| formula | case | method | remark | highest hydrogen mode frequency, harmonic [cm-1] | Bader charge of H [e] |
|---|---|---|---|---|---|
| H_O in low-density a-InGaZnO4 (4.75 g/cm³) | -1 charge state, H–Ga bond length 1.59 Å, shortest H···O distance 2.72 Å | DFT (r2SCAN) | a learned potential made the glass; this method's wavenumbers just missed their lab check | 1727 | -0.46 |